Crystal  System  Theory  Remark  Segregation energy from an interstitial site in bulk Rh (negative if bound) [eV]
B-segregated Rh(111)/wz-AlN(000-1) coincidence interface, N-terminated  substituting on the most compressed Rh site, one solute atom per 0.75 nm², matched at 4:3 surface cells, rotated by 30°, AlN strained by -0.1% and -0.1%  r2SCAN  not checked against measurements; an idealized interface, with no sites tried inside the AlN; the solute relaxes over 1 Å off that site  0.14